Task: estimate the PBEsol result for HfSiC2 (space group P3m1) (lattice fixed to that of TiSiC2).
Answer: mean NN distance 1.903 Å and ⟨d⟩ from the Hf site to its 4 NNs 2.045 Å

Q: What does PBEsol give for moissanite-6H (SiC) (+4.5% (0001) biaxial strain, out-of-plane dimension fixed)?
A: The mean NN distance is 1.909 Å, the minimum first-shell coordination distance d_min of Si is 1.906 Å and the maximum first-shell Si–neighbour separation r_max is 1.958 Å.

Task: estimate the PBEsol result for CrMnB8 (space group C2/m) (+1.5% biaxial strain in the (001) plane, other dimensions held).
Answer: mean NN distance 1.801 Å, minimum first-shell coordination distance d_min of B 1.729 Å and maximum first-shell B–neighbour separation r_max 2.221 Å

Q: What does PBE give for the cobalt platinum silicide Co3PtSi4 (space group R3) (+2% strain along [0001], no Poisson relaxation)?
A: The mean NN distance is 2.377 Å, the minimum first-shell coordination distance d_min of Pt is 2.440 Å and the maximum first-shell Pt–neighbour separation r_max is 2.818 Å.

Task: estimate the PBE+D3(BJ) result for CdI2-type HfS2 (+1% (0001) biaxial strain, out-of-plane dimension fixed).
Answer: mean NN distance 2.549 Å, minimum first-shell coordination distance d_min of Hf 2.549 Å and maximum first-shell Hf–neighbour separation r_max 2.549 Å

Q: What does PBE give for Si4GeC3 (space group P-43m) (-3% biaxial strain in the (110) plane, other dimensions held)?
A: The mean NN distance is 1.961 Å, the minimum first-shell coordination distance d_min of Ge is 2.185 Å and the maximum first-shell Ge–neighbour separation r_max is 2.194 Å.

Task: estimate the r²SCAN result for SrMg2Bi2 intermetallic (space group P-3m1) (lattice fixed to that of CaMg2Bi2).
Answer: mean NN distance 2.986 Å and ⟨d⟩ from the Sr site to its 6 NNs 3.356 Å

Q: What does PBE give for Ga3AlAs2Sb2 (space group R3m) (+2.25% biaxial strain in the (0001) plane, other dimensions held)?
A: The mean NN distance is 2.583 Å, the minimum first-shell coordination distance d_min of Sb is 2.678 Å and the maximum first-shell Sb–neighbour separation r_max is 2.718 Å.

Q: What does PBE+D3(BJ) give for TiSSe (space group R3m) (lattice fixed to that of MoSSe)?
A: The mean NN distance is 2.429 Å and the ⟨d⟩ from the Ti site to its 6 NNs is 2.459 Å.

Task: estimate the PBEsol result for TaWAl6 intermetallic (space group P-6m2) (lattice fixed to that of TaWCu6).
Answer: mean NN distance 2.575 Å and ⟨d⟩ from the Al site to its 12 NNs 2.626 Å

Task: estimate the PBEsol result for the titanium tantalum vanadium oxide Ti2TaVO8 (space group Pmm2) (under +4.5% shear between [100] and [001]).
Answer: mean NN distance 1.859 Å, minimum first-shell coordination distance d_min of Ti 1.812 Å and maximum first-shell Ti–neighbour separation r_max 1.988 Å

Q: What does PBEsol give for the lutetium fluoride LuF3 (space group P-3m1) (under +1.5% shear between [1-100] and [11-20])?
A: The mean NN distance is 2.200 Å, the minimum first-shell coordination distance d_min of Lu is 2.135 Å and the maximum first-shell Lu–neighbour separation r_max is 2.295 Å.